- Al<sub>2</sub>CaSi<sub>2</sub> (P-3m1), (11-20) slab, 8.3 Å film: PBEsol surface energy 0.99 J/m²
- SnGeO4 (P21/c), (010) surface, 4.9 Å film: PBE (remark: doubtful: it includes the strain energy of another functional's geometry) surface energy 1.07 J/m²
- cubic CoGe, (001) slab, 9.3 Å film: LDA (remark: doubtful: it includes the strain energy of another functional's geometry) surface energy 1.76 J/m²
- rutile TiO<sub>2</sub>, (110) slab, 13.1 Å film: TPSS (remark: doubtful: it includes the strain energy of another functional's geometry) surface energy 0.57 J/m² [measured: TiO2 (rutile, P42/mnm): mean surface energy 2.2 J/m² (anhydrous surface)]